{"compound": "LiNbO3-type MgTiO3", "space_group": "R3c", "system": "+2% biaxial strain in the (0001) plane", "method": "HLE16", "remark": "doubtful", "electron effective mass [m0]": 2.34}
{"compound": "CuCd2AlTe4 (copper cadmium aluminum telluride)", "space_group": "I-42m", "method": "GAM", "electron effective mass [m0]": 0.07}